DFT results

| formula | symmetry | case | functional | average Hubbard interaction ⟨U⟩ by the linear-response (LR) method [eV] | mean linear-response V (metal–ligand) [eV] | PBEsol+U+V d-orbital weight at the VBM [%] |
|---|---|---|---|---|---|---|
| tetragonal rubidium copper oxide RbCu3O4 | P4/mmm, No. 123 | element: Cu | PBEsol+U+V | 10.28 | 1.20 | 10 |
| monoclinic potassium manganese palladium chloride K2MnPdCl6 | P2_1/c, No. 14 | element: Pd | PBEsol+U+V | 5.88 | 0.71 | 18 |
| LiNi2FeO4 | P4/mmm | element: Fe | PBEsol+U+V | 5.91 | 0.85 | 11 |
| monoclinic cobalt manganese fluoride Co2Mn3F10 | C2/m, No. 12 | element: Mn | PBEsol+U+V | 5.51 | 0.91 | 51 |
| orthorhombic barium copper technetium oxide Ba2CuTcO5 | Pmmm, No. 47 | element: Tc | PBEsol+U+V | 5.01 | 1.45 | 28 |
| FeVF6 | P21/c | element: Fe | PBEsol+U+V | 5.83 | 1.29 | 62 |
| triclinic nickel manganese vanadium oxide NiMn2VO6 | P1, No. 1 | element: V | PBEsol+U+V | 6.50 | 1.10 | 37 |
| Ca2CrVO6 | Ima2 | element: Cr | PBEsol+U+V | 6.59 | 1.42 | 21 |
| BaFe2O4 | P6322 | element: Fe | PBEsol+U+V | 6.35 | 1.55 | 13 |
| Fe9O10 | P-1 | element: Fe | PBEsol+U+V | 6.60 | 0.68 | 29 |
| triclinic potassium lithium manganese fluoride KLi2MnF6 | P-1, No. 2 | element: Mn | PBEsol+U+V | 5.27 | 1.29 | 52 |
| monoclinic silver vanadium fluoride AgVF7 | P2_1, No. 4 | element: Ag | PBEsol+U+V | 6.66 | 1.15 | 23 |
| monoclinic magnesium iron molybdenum oxide MgFe4MoO8 | C2/m, No. 12 | element: Mo | PBEsol+U+V | 4.41 | 1.00 | 50 |
| monoclinic FeCO3 | C2/c, No. 15 | element: Fe | PBEsol+U+V | 7.47 | 0.94 | 16 |
| monoclinic nickel vanadium oxide NiVO4 | C2/c, No. 15 | element: Ni | PBEsol+U+V | 10.23 | 1.53 | 4 |
| rhombohedral yttrium molybdenum oxide YMo3O6 | R3, No. 146 | element: Mo | PBEsol+U+V | 4.53 | 0.95 | 61 |
| VMo3O6 | R3 | element: Mo | PBEsol+U+V | 4.56 | 0.96 | 64 |
| monoclinic CoTeO4 | P2_1/c, No. 14 | element: Co | PBEsol+U+V | 8.39 | 1.13 | 15 |
| rhombohedral iron scandium fluoride FeScF6 | R-3, No. 148 | element: Fe | PBEsol+U+V | 5.38 | 1.19 | 21 |
| orthorhombic iron oxide Fe3O4 | Imma, No. 74 | element: Fe | PBEsol+U+V | 6.56 | 1.03 | 26 |
| orthorhombic vanadium oxide VO | Pbcm, No. 57 | element: V | PBEsol+U+V | 5.94 | 0.71 | 77 |
| KNiO2 | Ima2 | element: Ni | PBEsol+U+V | 7.83 | 1.68 | 11 |
| monoclinic MnCaSi2O6 | C2, No. 5 | element: Mn | PBEsol+U+V | 6.35 | 0.91 | 27 |
| SrNiTeO6 | P312 | element: Ni | PBEsol+U+V | 9.78 | 1.22 | 3 |
| orthorhombic MoIBr2 | Cmcm, No. 63 | element: Mo | PBEsol+U+V | 3.53 | 0.14 | 13 |
| orthorhombic lead iron oxide PbFe2O4 | Ama2, No. 40 | element: Fe | PBEsol+U+V | 6.33 | 1.39 | 12 |
| monoclinic copper iron chloride CuFeCl4 | C2/c, No. 15 | element: Cu | PBEsol+U+V | 8.06 | 0.14 | 12 |
| monoclinic iron fluoride FeF4 | P2_1/c, No. 14 | element: Fe | PBEsol+U+V | 6.40 | 1.24 | 10 |
| Ra2MnCl6 | R-3 | element: Mn | PBEsol+U+V | 4.84 | 0.05 | 21 |
| tetragonal cesium copper iron bromide Cs2CuFeBr6 | I4/mmm, No. 139 | element: Fe | PBEsol+U+V | 6.05 | 0.36 | 53 |
| tetragonal rubidium sodium nickel fluoride Rb2NaNiF6 | I4/mmm, No. 139 | element: Ni | PBEsol+U+V | 7.65 | 1.58 | 19 |
| rhombohedral manganese technetium oxide MnTcO3 | R3c, No. 161 | element: Tc | PBEsol+U+V | 4.87 | 1.19 | 34 |